Calculated properties

Crystal	Space group	System	Functional	Remark	Result
non-crystalline SiOₓ of composition x = 1.5 (Si44O66 cell)	-	reaction Si-O + H2 → Si-H + H-O of one molecule with one Si-O bond, at one 1.65 Å bond picked for a low product, with the attacked Si bonded to 2 O and 2 Si, and the leaving O to 2 Si at an angle of 153° to the bond	r2SCAN+rVV10	the glass is a bond-switching model	zero-point shift in the energy of the molecular precursor state at the bond (free gas and empty glass as reference) 0.10 eV; zero-point vibrational energy (ZPVE) correction to the saddle-point energy relative to the free molecule and the gas-free glass 0.10 eV; reaction-energy zero-point correction ΔZPE (free gas and pristine glass as reference) 0.23 eV
reaction Zr(cyclo[CCHCHCHCH])CpCl2* → ZrCpCl2* + cyclo[CCHCHCHCH]* on Si-terminated ZrSi2(021) (axes c < a < b)	-	-	optB88-vdW//rev-vdW-DF2	the same calculation in rev-vdW-DF2 missed its lab check; the saddle has no imaginary mode on a rigid slab; the barrier may be too low, as DFT didn't follow the whole path; DFT didn't follow the whole path	Ea from the adsorbed reactant 1.43 eV
Cl_O in amorphous In-Ga-Zn-O (In:Ga:Zn = 2:1:2)	-	mean over sites	HSE06 + transition-state theory with r2SCAN prefactors	a learned potential made the glass; not checked against measurements; a lower hop is often missed; one hop doesn't show how mobile it is	log₁₀(k/s⁻¹) for the lowest-barrier Cl hop to another site, q = +1, 100 °C -6.1; log₁₀(k/s⁻¹) for the lowest-barrier Cl hop to another site, q = +1, 250 °C -0.8; log₁₀(k/s⁻¹) for the lowest-barrier Cl hop to another site, q = +1, 400 °C 2.1
W on Hf's site near the interface of amorphous HfO2 on monolayer WSe2	-	5.9 Å into the amorphous HfO2 from interface 1, at a site bonded to 7 O	HSE06+D3(BJ)	one site in one model; this method missed its lab check	vertical level for charge +2 → +1 above the VBM of monolayer WSe2 1.27 eV; E_rel (q: +2 → +1, after the vertical transition) 0.99 eV; mass-weighted structural difference between the equilibrium geometries in charge states +2 and +1 3.1 amu^½ Å
reaction in water in which H2O2, acting with the F⁻ anion, oxidizes the Ge–Si bond of GeH3-SiH3 (a molecular model of SiGe)	-	3 further explicit waters, etchant at 1 mol/L, its parts already together, multistep oxidation	LC-ωPBE-D3(BJ)/SMD//B3LYP-D4	this method missed its lab check; the change with temperature is unreliable; ωB97M-V's barriers for Ge and SiGe are far above those from measured etch rates	log10 of the Eyring rate constant per bond (s⁻¹) at 80 °C and 1 M preassociated etchant -8.4
WS2	-	recoiling W atom, 2H polytype, bonded to 6 S, 150-atom cell at 0 K, at r2SCAN+rVV10's lattice, kicked along [-1 0.52 0.48 0.11], 36° from pointing at a bonded neighbour, on a line that passes 0.9 Å from the W atom 3.0 Å ahead, one trajectory after a recoil of 35.7 eV	r2SCAN molecular dynamics	-	excess potential energy over the defect-free crystal at t = 94.41 fs 21.02 eV; excess potential energy over the defect-free crystal at t = 140 fs 24.95 eV; excess potential energy over the defect-free crystal at t = 210.35 fs 24.64 eV; excess potential energy over the defect-free crystal at t = 314.52 fs 22.01 eV; excess potential energy over the defect-free crystal at t = 471.14 fs 21.52 eV; excess potential energy over the defect-free crystal at t = 704.32 fs 18.14 eV
initially clean TiN(100) after adsorption of 5.6 S atoms per nm²	-	0.71 nm² cell	r2SCAN+rVV10	a rebuilt layer, which a real surface needn't reach; from a provisional projection	mean ICOHP of the intact Ti–N back bonds before modification, for surface Ti bonded to 1 S of the added atoms -3.52 eV; post-modification mean ICOHP of surviving back bonds to N at surface Ti bonded to 1 added S -2.91 eV
excess Sr atom in a SiC:H dielectric with 42% H	-	charge 0, mean over cells' lowest sites	r²SCAN	this method missed its lab check; the glass is a bond-switching model	minimum interatomic distance to Sr 2.50 Å
wurtzite CdSe (P6₃mc) with an Br-for-Se substitution of 6.25%, 1.1×10²¹ per cm³	-	periodic array of neutral dopants, at the undoped r2SCAN+rVV10 lattice, no spin-orbit coupling	LAK on r2SCAN geometries	not checked against measurements	band velocity renormalization v/v_undoped at the Fermi surface (corrected for Brillouin-zone folding) 0.98; unfolded spectral weight at the Fermi level 94 %; projection of the band onto Br atoms at the Fermi surface 4.0 %; band weight on replaced host atom (undoped, at FS) 3.3 %
amorphous In-Ga-Zn-O (In:Ga:Zn = 2:1:3)	-	O atom (bonded to 3 In and 1 Zn; 2.82 Å from the defect) at an O vacancy (charge 0; the missing O was bonded to 2 In, 1 Ga and 1 Zn; nearest metals In at 1.7 Å, Zn at 1.9 Å, Ga at 2.1 Å, In at 2.7 Å and Zn at 3.7 Å)	r²SCAN	not checked against measurements; a learned potential made the glass; with the core hole its sign may differ	initial-state chemical shift of the O 1s binding energy from its mean in the defect-free film -0.09 eV; initial-state O 1s core-level binding energy shift relative to the same atom in the defect-free structure -0.03 eV
ordered Mg0.75Cd0.25Te	P-43m, no. 215	titanium in an interstitial position, an ordered alloy	r2SCAN+rVV10 with HSE06 band edges	a lower state may be missing; a further charge may be stable	lowest thermodynamically stable charge state 0.00 e
gas-phase reaction IrF6 + H2O2 → Ir(OOH)F5 + HF	-	-	transition-state theory with Eckart tunneling on r2SCAN-D4//ωB97X-D3(BJ)	the same calculation in ωB97M-V missed its lab check on rates; needs a change of spin, so may be far slower; overstated, as the saddle lies below the reactants; strong spin-orbit coupling is left out	log10 k_inf (quartet channel, T = 100 °C, k_inf in cm3 molecule-1 s-1) -19.4; log10 k_inf (quartet channel, T = 200 °C, k_inf in cm3 molecule-1 s-1) -17.9; log10 k_inf (quartet channel, T = 300 °C, k_inf in cm3 molecule-1 s-1) -16.8; log10 k_inf (quartet channel, T = 400 °C, k_inf in cm3 molecule-1 s-1) -16.1
bare Mo(110) surface	-	Cl atom (bonded to Si) of intact adsorbed SiMeCl3, coverage 0.89 per nm²	r2SCAN+rVV10	at best metastable, as a reacted form is lower	chlorine–silicon bond length 2.03 Å; perpendicular height above the outermost heavy atom of the adsorbate-free substrate 5.6 Å
Pd2/Ag(111)	-	lowest flat-lying form	r2SCAN+rVV10	-	smallest Pd-Pd separation within the cluster 2.67 Å; shortest distance to a surface Ag atom 2.64 Å; Q_Bader of the cluster -0.31 e; net Hirshfeld spin moment of the cluster 0.0 μB; adhesion energy relative to the free cluster frozen in its supported geometry (positive = bound) 5.17 eV
zinc blende ZnSe	F-43m, no. 216	indium on the zinc site, charge +1, no free-carrier scattering, 1e20 defects/cm³	PBEsol (partly with r2SCAN force constants) + T-matrix and Boltzmann transport	the same calculation in r2SCAN missed its lab check on dopants that give free carriers; the defect's scattering is probably a little low	mean phonon relaxation rate due to defect scattering at 0.5 THz 0.023 ns⁻¹; mean phonon relaxation rate due to defect scattering at 1 THz 0.69 ns⁻¹; mean phonon relaxation rate due to defect scattering at 1.5 THz 14 ns⁻¹; mean phonon relaxation rate due to defect scattering at 2 THz 33 ns⁻¹; mean phonon relaxation rate due to defect scattering at 3 THz 7.0 ns⁻¹
an α-In2Se3-type monolayer of In2SSe2 (Se-In-S-In-Se from the bottom)	-	in a form with sixfold metals and the middle anion centred (AbCaB), on its own relaxed lattice	PBEsol	not checked against measurements	ΔE_tot w.r.t. the polar polymorph 113.46 meV per 5-atom cell